ZrSiC2 [P63mc], -3% biaxial strain in the (0001) plane; optB88-vdW; electron band mass: 0.51 m_e